Computed values

Calculations on triclinic C₇H₁₁NO₅ [P1̄, no. 2] (under uniaxial strain of +1% in the [010] direction) with r2SCAN+D3(BJ) yield a calculated E_g (direct) of 3.026 eV.